RPBE on r2SCAN geometries gives dissolved Au in HfC (Fm-3m) (rich limits set by the pure elements or spontaneous vacancies, ignoring other compounds) (remark: the same calculation in r2SCAN missed its lab check; this route is in doubt) an equilibrium activation energy Q for diffusion via Hf vacancies in the Hf-rich limit, measured from its lowest-energy site of 11.84 eV and an equilibrium activation energy Q for diffusion via Hf vacancies in the C-rich limit, measured from its lowest-energy site of 8.48 eV.